{"compound": "Cu4Ga2Sr", "space_group": "#140", "method": "r²SCAN", "remark": "−1.81 eV on another face", "r²SCAN adsorption energy of F [eV]": -2.783}
{"compound": "N3TiZr2", "space_group": "#71", "system": "(010) face", "method": "r²SCAN", "r²SCAN adsorption energy of F [eV]": -2.431}
{"compound": "Cu3Ir", "space_group": "#62", "system": "(010) face", "method": "r²SCAN", "r²SCAN adsorption energy of F [eV]": -0.645}
{"compound": "Sn2Ta", "space_group": "#70", "system": "(011) face", "method": "r²SCAN", "r²SCAN adsorption energy of F [eV]": -1.948}
{"compound": "C5Hf4Ti", "space_group": "#166", "system": "(10-110) face, slab: large", "method": "r²SCAN", "r²SCAN adsorption energy of F [eV]": -0.987}
{"compound": "SeZr3", "space_group": "#86", "system": "(110) face", "method": "r²SCAN", "r²SCAN adsorption energy of F [eV]": -2.862}
{"compound": "NbSb2SiTi4", "space_group": "#140", "system": "(001) face, slab: large", "method": "r²SCAN", "r²SCAN adsorption energy of F [eV]": -2.35}
{"compound": "tricobalt tetrasulfide", "space_group": "#227", "system": "(100) face", "method": "r²SCAN", "r²SCAN adsorption energy of F [eV]": 0.621}
{"compound": "Zr3Ti2Ge3", "space_group": "P63/mcm", "system": "(0001) surface", "method": "r²SCAN", "r²SCAN adsorption energy of F [eV]": -3.223}
{"compound": "Hf3ZrN3", "space_group": "I-43m", "system": "(100) surface", "method": "r²SCAN", "r²SCAN adsorption energy of F [eV]": -2.798}
{"compound": "Al4Ta11", "space_group": "#10", "method": "r²SCAN", "r²SCAN adsorption energy of F [eV]": -2.513}
{"compound": "Al3Si", "space_group": "#221", "system": "(111) face", "method": "r²SCAN", "r²SCAN adsorption energy of F [eV]": -1.473}
{"compound": "Hf2NbGe2", "space_group": "P4/mbm", "system": "(211) surface", "method": "r²SCAN", "r²SCAN adsorption energy of F [eV]": -2.736}
{"compound": "Ta4CN", "space_group": "C2/m", "method": "r²SCAN", "r²SCAN adsorption energy of F [eV]": -1.965}
{"compound": "TiGaGe", "space_group": "Cmcm", "method": "r²SCAN", "remark": "−1.80 eV on another face", "r²SCAN adsorption energy of F [eV]": -1.202}
{"compound": "L21 AlFe2Ti", "system": "(100) face", "method": "r²SCAN", "r²SCAN adsorption energy of F [eV]": -2.181}
{"compound": "B4Co2Nb", "space_group": "#71", "system": "(010) face, slab: large", "method": "r²SCAN", "r²SCAN adsorption energy of F [eV]": -2.186}
{"compound": "Ga3OTi5", "space_group": "#193", "system": "(11-22) face", "method": "r²SCAN", "r²SCAN adsorption energy of F [eV]": -2.639}
{"compound": "B2Ta2Ti", "space_group": "#127", "system": "(001) face, slab: large", "method": "r²SCAN", "r²SCAN adsorption energy of F [eV]": -2.576}
{"compound": "AsCHf3", "space_group": "#63", "method": "r²SCAN", "r²SCAN adsorption energy of F [eV]": -2.848}
{"compound": "BiHf2", "space_group": "#12", "system": "(001) face", "method": "r²SCAN", "r²SCAN adsorption energy of F [eV]": -2.18}
{"compound": "HfMnRe", "space_group": "#38", "system": "(100) face", "method": "r²SCAN", "r²SCAN adsorption energy of F [eV]": -2.787}
{"compound": "AgInTi4", "space_group": "#65", "system": "(010) face", "method": "r²SCAN", "r²SCAN adsorption energy of F [eV]": -2.674}
{"compound": "OPdTi3", "space_group": "#140", "system": "(001) face", "method": "r²SCAN", "r²SCAN adsorption energy of F [eV]": -2.696}